First-principles data

crystal	symmetry	functional	remark	energy relative to the composition-weighted average of AgHg₃SbO₆ and AgHg₃BiO₆ in their R-3c forms [meV/atom]
Ag₂Hg₆BiSbO₁₂	No. 148	SCAN+rVV10	doubtful: the cell and its end members may not have kept one structure	1.228